r2SCAN + T-matrix and Boltzmann transport run on C (Fd-3m), interstitial Cl, charge -1, no free-carrier scattering (remark: this method missed its lab check on dopants that give free carriers) finished: lattice thermal conductivity κL (300 K, 1e17 defects/cm³) = 2320 W m-1 K-1, κL at 300 K with 1 × 10¹⁸ defects/cm³ = 2170 W m-1 K-1, phonon contribution to the thermal conductivity at 300 K with 1 × 10¹⁹ defects per cm³ = 1470 W m-1 K-1, lattice thermal conductivity at 300 K for a defect concentration of 1 × 10²⁰ cm⁻³ = 591 W m-1 K-1, phonon thermal conductivity at 300 K and a defect density of 1 × 10²¹ cm⁻³ = 215 W m-1 K-1
r2SCAN run on Zn and Zr co-doped wurtzite Al0.75Sc0.25N (2.08% and 2.08% of cation sites, respectively), no applied stress, one SQS realization with cell contents Al34Sc12ZrZnN48, uniformly poled (one domain) (remark: not checked against measurements) finished: elastic modulus C11 = 322 GPa, elastic modulus C12 = 144 GPa, elastic modulus C13 = 127 GPa, elastic modulus C33 = 248 GPa, elastic modulus C44 = 102 GPa
r2SCAN+rVV10 run on O vacancy near the interface of nitrided SiO2 on Si(001), 1.2 Å into the amorphous SiO2 from interface 1, total charge 0, reaction: Si-Si + H2 → Si-H + H-Si (remark: one path at one site in one model; not checked against measurements) finished: energy of the initial state with respect to the neutral site plus free H2 = -0.07 eV, relative energy of the transition state (zero: separated neutral site and H2 gas molecule) = 2.27 eV, energy change from the isolated neutral site and gaseous H2 to the final state = 0.13 eV
r2SCAN+rVV10 run on EtNH2 adsorbed on bare Si(100), with buckled dimers (p(2×2)), coverage 0.85 × 10¹⁴ cm⁻², molecular state (remark: this method missed its lab check) finished: energy of adsorption, negative when adsorption is favorable = -2.01 eV